chalcopyrite CuAlS2 in I-42d by HSE06 → E_f -0.99 eV atom⁻¹
inverse spinel In2MgS4 in Imma by r2SCAN+rVV10 → bulk modulus K 77 GPa
Nb7Ba8O24 in P-3m1 by r²SCAN → magnetic moment 0.00 μB per atom
Hf3O in R-3c by r²SCAN → E_f -1.49 eV atom⁻¹
Bi2Se2S in R-3m by r2SCAN+D4 → average volume per atom 28.3 Å3/atom
Bi3InZr5 in P6_3/mcm by r2SCAN+rVV10 → average volume per atom 22.9 Å3/atom
Rh3W in P6_3/mmc by r²SCAN → bulk modulus K 312 GPa
Nb5Si4 in P41212 by r²SCAN → computed band gap 0.00 eV
In2CdCu2Se5 in Cm by HSE06 → computed band gap 0.57 eV
Bi4Te5S in Cm by HSE06 (remark: without spin-orbit coupling) → computed band gap 0.86 eV
Al2Zr4S in Amm2 by r2SCAN+rVV10 → magnetic moment 0.00 μB per atom
GaZnLa3Ge4 in Cm by r²SCAN → computed band gap 0.00 eV
ZnCa3O4 in P6_3mc, (0001)-oriented surface by r²SCAN → γ_surf 0.72 J/m²
Al3Sc2 in Fdd2 by r²SCAN → magnetic moment 0.00 μB per atom
BaZn2O3 in Cmc21 by r2SCAN+rVV10 → pressure coefficient of the mean refractive index 0.59 10⁻³ per GPa, maximum stress-optic constant C 10.8 per TPa, maximum acousto-optic figure of merit M2 for longitudinal waves 1.54 10⁻¹⁵ s³/kg, largest Brillouin scattering figure of merit n⁷p²/ρv 74.6 10⁻⁹ m² s/kg
o-Mo9Se11 by r²SCAN (remark: the magnetic order is undecided) → largest atomic magnetic moment 0.17 μ_B, net magnetization 0.00 T, absolute DOS spin polarization at EF 0.00 %, energy of the lowest non-ferromagnetic order relative to the ferromagnetic state 0.0 meV per magnetic atom